Simulation summary

1. gas-phase dissociative electron attachment e⁻ + Ru(allyl)Cl(CO) → RuCl(CO) + allyl⁻: r²SCAN-D4//ωB97X-D3(BJ) (remark: not checked against measurements; a ground state's spin is unsure) thermochemical threshold energy at 0 K 3.00 eV
2. SiF3 adsorbed on the TiSi2 (131) facet terminated by silicon and titanium (C54 structure, a axis shortest, c axis longest): rev-vdW-DF2 shortest bond from adsorbate F to surface Ti 2.12 Å, shortest bond from adsorbate Si to surface Si 2.47 Å, shortest bond from adsorbate Si to surface Ti 2.82 Å, longest F-Si bond length within the adsorbate 1.76 Å
3. gas-phase dissociative ionization e⁻ + AlEtCl → AlCl⁺ + C2H5 + 2 e⁻: PBE0-D3(BJ)//ωB97X-D3(BJ) (remark: not checked against measurements) thermochemical threshold energy at 0 K 10.45 eV
4. Si(111) capped by a monolayer of H, one on each topmost Si, etch step (*Si)SiF3 + HCl(g) → *SiH + SiClF3(g) (HCl breaking the last Si-Si back bond; once the site has reacted with 2 HF), surface unit cell of 1.15 nm²: r²SCAN+rVV10 (remark: other bonds change too) zero-point correction to the activation barrier (from the adsorbed state) -0.04 eV, zero-point correction to the transition-state energy (relative to the separated reactants) -0.01 eV
5. an isolated pair of neutral Zn and Ga atoms, lowest electronic state found, relative to the separate atoms: scalar-relativistic r²SCAN (remark: not checked against measurements) interaction energy (1.2 Å apart) 38.58 eV, interaction energy (1.3 Å apart) 24.67 eV, interaction energy (1.4 Å apart) 16.04 eV, interaction energy (1.5 Å apart) 10.43 eV, interaction energy (1.6 Å apart) 6.654 eV, interaction energy (1.8 Å apart) 2.485 eV
6. gas-phase dissociative ionization e⁻ + Hmmp → CH3OCH2C(CH3)2 + OH⁺ + 2 e⁻, parent molecule: 1-methoxy-2-methyl-2-propanol: r²SCAN-D4//ωB97X-D3(BJ) thermochemical threshold energy at 0 K 16.80 eV
7. hydroxylated (-111) surface of monoclinic HfO2 with 2.3 terminal and 2.3 bridging OH groups per nm², Si atom (bonded to H and 3 C) of intact adsorbed SiHMe3, areal coverage of 0.76 per square nanometer: r²SCAN+rVV10 bond length Si-H 1.52 Å, shortest bond length Si-C 1.86 Å, longest bond length Si-C 1.87 Å, height above the adsorbate-free surface's top heavy atom 1.7 Å
8. the aqueous cleavage of the Si-N bond of Si(NH2)F2-NH2 (a cluster model of silicon nitride) by F⁻, 3 further explicit waters, etchant at 1 mol/L, associative path: r²SCAN-D4/SMD//B3LYP-D4 (remark: this method missed its lab check) Gibbs energy of the fourth transition state relative to the separated reactants (Si-F forms, 25 °C) 22.4 kJ/mol, Gibbs energy of the fourth intermediate relative to the separated reactants (adduct, 25 °C) -20.9 kJ/mol, Gibbs energy of the fifth transition state relative to the separated reactants (H transfer, 25 °C) -25.4 kJ/mol, Gibbs energy of the fifth intermediate relative to the separated reactants (adduct, 25 °C) -25.5 kJ/mol, Gibbs energy of the sixth transition state relative to the separated reactants (H transfer, 25 °C) -18.0 kJ/mol, Gibbs energy of the sixth intermediate relative to the separated reactants (adduct, 25 °C) -17.1 kJ/mol
9. hexagonal wurtzite AlN containing yttrium on 8.33% of cation sites, arranged as whole columns along [0001], stress-free conditions, Al44Y4N48 computational cell, 48 formula units reversing polarization by the lowest-barrier unconstrained path located: DFT-LDA (remark: not checked against measurements) switching barrier 85.8 meV per formula unit
10. bare W(110), reaction W(CO)6 → W(CO)5* + CO*, 1.13 nm² cell, gas at 10 Pa: transition-state theory on r²SCAN+rVV10 (remark: this method missed its lab check on sticking probabilities; a lower path may exist; other bonds change too) log10 of the reverse rate constant in s⁻¹ (250 °C) 5.2, log10 of the reaction probability per collision (250 °C) 0.0
11. (101) surface of α-cristobalite SiO2 with a single-silanol density of 4.9 nm⁻², ordered monolayer of the silanetriol C4H12O3Si (O-H* + R-Si(OH)3 → O-Si(OH)2R* + H2O, R = butyl), packing density 2.45 molecules/nm², 1 per supercell: rev-vdW-DF2 (remark: the silanes aren't cross-linked) number of gauche bonds in the tails 0 per cell, mean number of bonds to the surface 1 per molecule, bond length from the molecule's Si to the surface's O 1.66 Å
12. gas-phase reaction Fe(C6H6)(cod) → Fe(C6H6) + cod, cod: 1,5-cyclooctadiene: r²SCAN-D4//PBE0-D3(BJ) (remark: not checked against measurements; the functionals disagree widely) bond dissociation enthalpy at 298 K 264.8 kJ/mol